Calculated properties

A surface O atom (bonded to Si, and to Si of the adsorbate; level with the adsorbate-free surface's top heavy atom) beside the adsorbed product of the step O-H* + SiMe2(NMe2)2 → O-SiMe2(NMe2)* + HNMe2 on silanol-terminated SiO₂ (α-cristobalite, (101) face) with 4.9 single ≡Si–OH sites per nm² (adsorption density 0.61 nm⁻²) was studied in PBEsol ΔSCF on r²SCAN+rVV10 geometries (remark: its lab check passed, but had no case like this; the product may have lower forms), where its O 1s BE (vs. E_vac of the adsorbate-free surface, one-point calibration to experiment) equals 537.68 eV and its oxygen 1s core-electron binding energy shift (ΔCEBE) from the same level in the substrate equals -0.26 eV.